Simulation summary

rhombohedral Mg2Au4AgAl (No. 166), (11-20)-oriented surface, thickness t = 4.5 Å | HSE06 (remark: doubtful: it includes the strain energy of another functional's geometry) | surface formation energy 0.87 J/m^2
orthorhombic EuIrSn2 (No. 63), (001)-oriented surface, thickness t = 3.7 Å | HISS | WF 4.32 eV
trigonal MgPb2SSe2 (No. 156), (11-20)-oriented surface, thickness t = 10.2 Å | HSE06 | ⟨d_NN⟩ 2.667 Å | film thickness (nucleus to nucleus) 9.507 Å | minimum nearest-neighbour distance 2.447 Å
tetragonal IrRhCoAl3 (No. 99), (110)-oriented surface, thickness t = 6.2 Å | PBEsol | WF 4.96 eV